Computed values

| Formula | System | Theory | Remark | Internuclear distance of the tantalum-hydrogen bond [angstrom] | Length of the shortest tantalum–tantalum bond [angstrom] | d_max(Ta–Ta) [angstrom] |
|---|---|---|---|---|---|---|
| uncovered (110) face of tantalum | surface Ta atom (bonded to H and 10 Ta; level with the adsorbate-free surface's top heavy atom; one of 4 alike) beside reacted H2S (split into S (on Ta) and 2 × H (on Ta)), coverage 0.81 per nm² | r2SCAN+rVV10 | other products may be lower | 2.01 | 2.76 | 3.36 |